Computed values

Within transition-state theory on CCSD(T)//PBE0-D3(BJ), the gas-phase reaction AlMe2(OiPr) → AlMe2(OH) + propene (remark: not checked against measurements) is found to have a log10 of the high-pressure rate constant in s⁻¹ (200 °C) of -16.3, a log10 of the high-pressure rate constant in s⁻¹ (300 °C) of -11.0 and a log10 of the high-pressure rate constant in s⁻¹ (400 °C) of -7.3.